Computed values

* rhombohedral TaHfVC2 (space group R3m, no. 160): MACE-MPA-0 (machine-learned potential) stiffness matrix element C44 65.80 GPa, maximum phonon frequency at Γ (simulation cell) 602.9 cm^-1, Poisson's ratio νH in the Hill approximation 0.311, polycrystalline P-wave velocity 5.504 km s⁻¹, aggregate shear-wave velocity VS 2.883 km s⁻¹, θD from the mean sound velocity 413.0 K
* monoclinic TiWV2O8 (space group P2, no. 3), periodic 2/2 multilayer: r2SCAN magnetic moment per atom 0.3 μB/atom
* monoclinic Pt2NiPdGe4 (space group Pm, no. 6), periodic 2/2 multilayer: PET-OMat-S (machine-learned potential) average volume per atom 16 A^3/atom
* monoclinic CuAgAl2Se4 (space group Pc, no. 7), periodic 2/2 multilayer: PET-MAD-S 1.6 (machine-learned potential) average volume per atom 23 A^3/atom
* tetragonal Ag4TiSe4 (space group I-42m, no. 121): PET-MAD-S 1.6 (machine-learned potential) ΔHf -0.5 eV/atom
* RbNaLi2Se4 (space group P-3m1), 2 + 2 superlattice: PBEsol theoretical density 3.627 g cm⁻³, average nearest-neighbor distance ⟨dNN⟩ 2.774 Å, lattice parameter a 4.830 Å, lattice parameter c 19.87 Å, mean interatomic distance between sodium and its 6 nearest neighbouring atoms 3.049 Å, mean interatomic distance between rubidium and its 6 nearest neighbouring atoms 3.063 Å
* orthorhombic K2PtSeS (space group Pmmn, no. 59), periodic 2/2 multilayer: PBE me* 0.49 m₀
* HfZrTi2N4 (space group P2/m), 2 + 2 superlattice: LDA ΔHf -2.1 eV/atom
* rhombohedral palladium dichloride (space group R-3m, no. 166): vdW-DF-cx calculated band-gap energy 0.0 eV
* trigonal CoNi2Cu (space group P3m1, no. 156): PBE calculated band-gap energy 0.0 eV
* hexagonal BaAsP (space group P6/mmm, no. 191), periodic 1/1 multilayer: LDA density of states within about 0.4 eV of the Fermi energy 0.453 states/eV per atom
* tetragonal RbKCl2 (space group P4/mmm, no. 123), periodic 1/1 multilayer: PET-OMAD-S (machine-learned potential) modulus of rigidity (Hill average) 10.88 GPa, VRH Young's modulus 27.72 GPa, Poisson's ratio νH in the Hill approximation 0.274, polycrystalline P-wave velocity 3.457 km s⁻¹, aggregate shear-wave velocity VS 1.928 km s⁻¹, θD from the mean sound velocity 211.2 K; vs lab value: K0.5Rb0.5Cl (alloy, rock salt, Fm-3m): shear modulus 8.34 GPa (300 K, Hill average from single-crystal constants, resonance), Poisson's ratio 0.288 (300 K, Hill average from single-crystal constants, resonance), longitudinal speed of sound 3.393 km/s (300 K, Hill average from single-crystal constants, resonance), transverse speed of sound 1.851 km/s (300 K, Hill average from single-crystal constants, resonance), Debye temperature 191 K (300 K, from elastic constants, Hill average from single-crystal constants, resonance)
* trigonal germanium diselenide (space group P-3m1, no. 164): optB86b-vdW (remark: doubtful) density of states within about 0.4 eV of the Fermi energy 0.314 states/eV per atom
* monoclinic Ni2Pd2SiGe3 (space group Pm, no. 6), periodic 2/2 multilayer: PBEsol density of states within about 0.4 eV of the Fermi energy 0.301 states/eV per atom
* tetragonal InAlN2 (space group I-42d, no. 122): PBE average volume per atom 13 A^3/atom
* CaCl2, sheet, two layers, parallel, Cl over a deeper Cl: HSE06@PBE calculated minimum direct energy gap 7.296 eV